Task: estimate the r²SCAN+rVV10 result for YInHfTe<sub>5</sub> [P1].
Answer: net spin moment 0.00 μ_B/atom

Task: estimate the r²SCAN result for BaMg<sub>2</sub>In<sub>2</sub>N<sub>4</sub> [P3m1].
Answer: net spin moment 0.00 μ_B/atom